Calculated properties

Crystal, Case, Functional, Remark, Result
two-atom system of uncharged Re and Ir in free space, "lowest potential curve found, separated-atom asymptote set to zero", scalar-relativistic LDA, "not checked against measurements; lacks spin-orbit coupling, which matters here", two-body interaction energy at 1.8 Å separation -3.070 eV; two-body interaction energy at 2 Å separation -5.611 eV
two-atom system of uncharged Lu and Hg in free space, "lowest potential curve found, separated-atom asymptote set to zero", scalar-relativistic Hartree-Fock, not checked against measurements, two-body interaction energy at 1 Å separation 309.0 eV; two-body interaction energy at 1.1 Å separation 195.5 eV; two-body interaction energy at 1.2 Å separation 126.7 eV; two-body interaction energy at 1.3 Å separation 83.83 eV; two-body interaction energy at 1.4 Å separation 56.41 eV; two-body interaction energy at 1.5 Å separation 38.54 eV
two-atom system of uncharged Hf and Tl in free space, "lowest potential curve found, separated-atom asymptote set to zero", scalar-relativistic r2SCAN, not checked against measurements, two-body interaction energy at 0.45 Å separation 7706.7 eV; two-body interaction energy at 0.5 Å separation 5402.8 eV; two-body interaction energy at 0.6 Å separation 2755.8 eV; two-body interaction energy at 0.7 Å separation 1522.1 eV; two-body interaction energy at 0.8 Å separation 879.4 eV; two-body interaction energy at 0.9 Å separation 526.2 eV